First-principles data

Formula & Space group & Functional & Result \\
\hline
calcium gold zinc silicide CaAuZn$_{2}$Si & I4mm & r²SCAN & interband ε2 (3 eV) 17; interband ε2 (5 eV) 6.3 \\
Ba$_{3}$Ag$_{4}$Sn$_{4}$ intermetallic & Immm & r²SCAN & interband ε2 (3 eV) 9.1; interband ε2 (5 eV) 5.9 \\
Y$_{3}$ZrPt$_{12}$ intermetallic & P4/mmm & r²SCAN & interband ε2 (0.5 eV) 18; interband ε2 (0.75 eV) 16; interband ε2 (1 eV) 11; interband ε2 (1.25 eV) 20; interband ε2 (1.5 eV) 17; interband ε2 (2 eV) 31 \\
CaCuIn$_{5}$ intermetallic & P4/mmm & r²SCAN & interband ε2 (3 eV) 9.5; interband ε2 (5 eV) 3.9 \\